Formula	Symmetry	Case	Theory	Remark	Result
PbZrO3	Pbam	K on Pb's site, on the 4h site with 8 O neighbours at a mean 2.73 Å	DD-RSH-CAM	-	distance between K and its nearest neighbor O in the +1 charge state 2.77 Å; K dopant offset from the lattice site at q = +1 0.33 Å; distance between K and its nearest neighbor O in the -1 charge state 2.69 Å; K dopant offset from the lattice site at q = -1 0.32 Å
α-quartz germanium dioxide	P3_121, trigonal	K_i defect	DD-RSH-CAM	-	distance between K and its nearest neighbor O in the +1 charge state 2.39 Å; distance between K and its nearest neighbor O in the 0 charge state 2.40 Å
PZT 50/50	R3m, rhombohedral	K_Pb defect, at the 3a Wyckoff position with 9 O nearest neighbours, average distance 2.77 Å	DD-RSH-CAM	this charge state isn't settled	distance between K and its nearest neighbor O in the +3 charge state 2.68 Å; K dopant offset from the lattice site at q = +3 0.42 Å; distance between K and its nearest neighbor O in the -1 charge state 2.81 Å; K dopant offset from the lattice site at q = -1 0.38 Å
HfZrO4	P-1	interstitial K, an ordered alloy	DD-RSH-CAM	-	distance between K and its nearest neighbor O in the +1 charge state 2.22 Å; distance between K and its nearest neighbor O in the 0 charge state 2.23 Å